First-principles data

Crystal, Space group, Functional, Result
InUF6, Fm-3m, r2SCAN+U, splitting between the lowest CB and the next like-spin CB 0.00 eV; hole effective mass m_h* 10 m_e; hole density-of-states effective mass 14 m_e; N_v at 300 K 1.3e+21 per cm³; VB1–VB2 splitting in the spin channel of the VBM 0.00 eV
alpha-gadolinium metaborate, -, DFT (r2SCAN), splitting between the lowest CB and the next like-spin CB 0.00 eV; separation between E_c↑ and E_c↓ 1.57 eV; hole effective mass m_h* 2.2 m_e; hole density-of-states effective mass 2.0 m_e; N_v at 300 K 7.3e+19 per cm³; VB1–VB2 splitting in the spin channel of the VBM 0.13 eV
trigonal GdHICl, P-3m1, r2SCAN+rVV10, splitting between the lowest CB and the next like-spin CB 0.00 eV; hole effective mass m_h* 1.8 m_e; hole density-of-states effective mass 4.7 m_e; N_v at 300 K 2.6e+20 per cm³; VB1–VB2 splitting in the spin channel of the VBM 0.00 eV
SrGd2F8, C2/m, DFT (r2SCAN), splitting between the lowest CB and the next like-spin CB 0.00 eV; hole effective mass m_h* 5.9 m_e; hole density-of-states effective mass 6.6 m_e; N_v at 300 K 4.3e+20 per cm³; VB1–VB2 splitting in the spin channel of the VBM 0.09 eV
monoclinic KBeCmF6, P2_1/m, DFT (r2SCAN), splitting between the lowest CB and the next like-spin CB 0.00 eV; hole density-of-states effective mass 34 m_e; N_v at 300 K 5e+21 per cm³; VB1–VB2 splitting in the spin channel of the VBM 0.01 eV
rhombohedral RbOsF6, R-3m, DFT (r2SCAN), splitting between the lowest CB and the next like-spin CB 0.01 eV; VB1–VB2 splitting in the spin channel of the VBM 0.00 eV
orthorhombic Li2FeF5, Cmcm, r2SCAN+U, splitting between the lowest CB and the next like-spin CB 0.00 eV; hole effective mass m_h* 16 m_e; hole density-of-states effective mass 12 m_e; N_v at 300 K 1.1e+21 per cm³; VB1–VB2 splitting in the spin channel of the VBM 0.00 eV
tetragonal Rb2OsF6, I4/mmm, DFT (r2SCAN), splitting between the lowest CB and the next like-spin CB 0.00 eV; hole effective mass m_h* 18 m_e; hole density-of-states effective mass 12 m_e; N_v at 300 K 1.1e+21 per cm³; VB1–VB2 splitting in the spin channel of the VBM 0.62 eV
NaCo2AlF8, P2/m, r2SCAN+U, splitting between the lowest CB and the next like-spin CB 0.00 eV; hole density-of-states effective mass 27 m_e; N_v at 300 K 3.5e+21 per cm³; VB1–VB2 splitting in the spin channel of the VBM 0.00 eV
monoclinic RaCm2F8, C2/m, DFT (r2SCAN), splitting between the lowest CB and the next like-spin CB 0.00 eV; hole effective mass m_h* 30 m_e; hole density-of-states effective mass 18 m_e; N_v at 300 K 2e+21 per cm³; VB1–VB2 splitting in the spin channel of the VBM 0.00 eV
FeF3, Pm-3m, r2SCAN+U, splitting between the lowest CB and the next like-spin CB 0.00 eV; hole effective mass m_h* 1.4 m_e; hole density-of-states effective mass 11 m_e; N_v at 300 K 9.1e+20 per cm³; VB1–VB2 splitting in the spin channel of the VBM 0.00 eV
orthorhombic gadolinium fluoride sulfate (Gd(SO4)F), Pnma, DFT (r2SCAN), splitting between the lowest CB and the next like-spin CB 0.00 eV; hole effective mass m_h* 9.3 m_e; hole density-of-states effective mass 7.4 m_e; N_v at 300 K 5.1e+20 per cm³; VB1–VB2 splitting in the spin channel of the VBM 0.00 eV
tetragonal MgCoF4, I4_1md, r2SCAN+U, splitting between the lowest CB and the next like-spin CB 0.81 eV; hole effective mass m_h* 16 m_e; hole density-of-states effective mass 12 m_e; N_v at 300 K 1.1e+21 per cm³; VB1–VB2 splitting in the spin channel of the VBM 0.11 eV
LiCoF4, P21/c, r2SCAN+U, splitting between the lowest CB and the next like-spin CB 0.00 eV; hole effective mass m_h* 30 m_e; hole density-of-states effective mass 32 m_e; N_v at 300 K 4.5e+21 per cm³; VB1–VB2 splitting in the spin channel of the VBM 0.00 eV